Computed values

When Rh₂ZnGe [P4/mmm, #123] is calculated with SevenNet-l3i5 (machine-learned potential), the softest optical mode frequency at q = 0 (negative if unstable) is 52.48 cm⁻¹.
When ScHfSn [P4/nmm, #129] is calculated with PET-OMat-S (machine-learned potential), the softest optical mode frequency at q = 0 (negative if unstable) is 84.49 cm⁻¹.
We ran PET-MAD-S 1.6 (machine-learned potential) on MgScRhPt [F-43m] and found that its softest optical mode frequency at q = 0 (negative if unstable) is 131.4 cm⁻¹.
When Ru2CoNiGe4 [Cm] is calculated with PET-OMat-S (machine-learned potential), the softest optical mode frequency at q = 0 (negative if unstable) is 88.46 cm⁻¹.
We ran PET-MAD-S 1.6 (machine-learned potential) on Rb₂AgCl₇ [C2/m, #12] and found that its softest optical mode frequency at q = 0 (negative if unstable) is 41.54 cm⁻¹.
We ran EAM (force field) on AgAl₅ [P3̄m1, #164] and found that its softest optical mode frequency at q = 0 (negative if unstable) is 50.19 cm⁻¹.
We ran DFT-PBEsol on SrCuZn₂Ga [Imm2, #44] and found that its softest optical mode frequency at q = 0 (negative if unstable) is 78.43 cm⁻¹.
When TiVO₄ [Pmma, #51] is calculated with DFT-PBEsol, the softest optical mode frequency at q = 0 (negative if unstable) is -118.3 cm⁻¹.
We ran PET-OMAD-S (machine-learned potential) on Ti₂NbIn [Fm3̄m, #225] and found that its softest optical mode frequency at q = 0 (negative if unstable) is 148.7 cm⁻¹.
When LaFAt2 [R3m] is calculated with PET-MAD-S 1.6+D3(BJ) (machine-learned potential), the softest optical mode frequency at q = 0 (negative if unstable) is 46.09 cm⁻¹.
When Sc₂Hf₃N₄ [P3̄m1, #164] is calculated with PET-OMAD-S (machine-learned potential), the softest optical mode frequency at q = 0 (negative if unstable) is 68.26 cm⁻¹.
When RhZnSb [F4̄3m, #216] is calculated with DFT-PBEsol, the softest optical mode frequency at q = 0 (negative if unstable) is 147.2 cm⁻¹.